First-principles data

compound	symmetry	functional	result
Nb₅Ta₇	Cmmm	r²SCAN	d_NN(Nb–Nb) 2.84 Å; nearest-neighbour Ta–Nb distance 2.85 Å; d_NN(Ta–Ta) 2.86 Å
CuMg₂As₂O₈	P1̄	r²SCAN	nearest-neighbour As–O distance 1.66 Å; nearest-neighbour Cu–O distance 1.91 Å; nearest-neighbour Mg–O distance 1.98 Å
Nd₆N₃S₄Cl	Pnma	r²SCAN	nearest-neighbour Nd–N distance 2.19 Å; nearest-neighbour Nd–S distance 2.73 Å; nearest-neighbour Nd–Cl distance 3.01 Å
AlSrCsSe₃	Cmcm	r2SCAN+rVV10	nearest-neighbour Al–Se distance 2.34 Å; nearest-neighbour Sr–Se distance 3.07 Å; nearest-neighbour Cs–Se distance 3.66 Å
SnAg₂SrSe₂S₂	C2	r2SCAN+rVV10	nearest-neighbour Sn–S distance 2.40 Å; nearest-neighbour Ag–S distance 2.53 Å; nearest-neighbour Sn–Se distance 2.53 Å; nearest-neighbour Ag–Se distance 2.55 Å; nearest-neighbour Sr–S distance 3.20 Å
MnSO₄Cl	C2/c	r2SCAN+U	nearest-neighbour S–O distance 1.45 Å; nearest-neighbour Mn–O distance 1.90 Å; nearest-neighbour Mn–Cl distance 2.34 Å
Sn₃Pd₁₂V	P4/mmm	r²SCAN	d_NN(Pd–Pd) 2.73 Å; nearest-neighbour V–Pd distance 2.73 Å; nearest-neighbour Pd–Sn distance 2.81 Å
Sc6CoAs2	P-62m	r²SCAN	nearest-neighbour Sc–Co distance 2.61 Å; nearest-neighbour Sc–As distance 2.83 Å
FeCu₇La₆Sr₂O₂₀	Pm	r2SCAN+U	nearest-neighbour Cu–O distance 1.88 Å; nearest-neighbour Fe–O distance 1.94 Å; nearest-neighbour La–O distance 2.47 Å; nearest-neighbour Sr–O distance 2.57 Å
GaAgCa₄	C2/c	r²SCAN	nearest-neighbour Ca–Ag distance 3.05 Å; nearest-neighbour Ca–Ga distance 3.07 Å
MoW₈Nb₂	C2/m	r²SCAN	d_NN(W–W) 2.72 Å; nearest-neighbour W–Mo distance 2.73 Å; nearest-neighbour Nb–W distance 2.76 Å
IrSc₂	Fd3̄m	r²SCAN	nearest-neighbour Sc–Ir distance 2.71 Å
Ni₂CaO₄	C2/c	r2SCAN+U	nearest-neighbour Ni–O distance 1.84 Å; nearest-neighbour Ca–O distance 2.19 Å
NiZnLiF₆	P4₂nm	r2SCAN+U	nearest-neighbour Ni–F distance 1.80 Å; nearest-neighbour Li–F distance 1.94 Å; nearest-neighbour Zn–F distance 1.95 Å
Ag6CuF12	P-1	r2SCAN+U	nearest-neighbour Cu–F distance 1.90 Å; nearest-neighbour Ag–F distance 2.10 Å
C₂H₃ON₅	P2₁/m	r2SCAN+rVV10	nearest-neighbour H–N distance 1.02 Å; nearest-neighbour C–O distance 1.23 Å; d_NN(N–N) 1.30 Å; nearest-neighbour C–N distance 1.32 Å